First-principles data

## Ga1 Ir2 Sc1 (space group Fm-3m, #225), +2% (110) biaxial strain
SevenNet-l3i5 (machine-learned potential) results
remark: without LO-TO splitting
ω_max(Γ): 228 cm^-1

## Ag1 Ga1 Hg2 Te4 (space group I-42m, #121)
r²SCAN results
remark: without LO-TO splitting
ω_max(Γ): 192 cm^-1